N_O in α-quartz GeO2 (charge 0, spin 1/2, about C1 symmetry, nucleus: O with 2 Ge at 1.74 Å, 2.85 Å from the atom with the most spin) was studied in r2SCAN on HSE06 geometries (remark: in a test radical the isotropic part was over 25% off the all-electron value), where its ¹⁷O Fermi contact term equals -3.12 MHz and its electron–nuclear dipolar coupling constant T for ¹⁷O (A∥ = A_iso + 2T) equals -1.11 MHz.